HSE06 hybrid DFT gives S on the O site in bixbyite In₂O₃ (#206) (N↑ − N↓ equivalent to 0 μB at q = +6 and 1 μB at q = +5) (remark: it has rearranged away from the named sites; the same atoms are lower as another defect; one charge is never the lowest (negative U); an unsure charge correction) a transition level above valence band (+6/+5) of 1.50 eV and a transition level below conduction band (+6/+5) of 1.11 eV.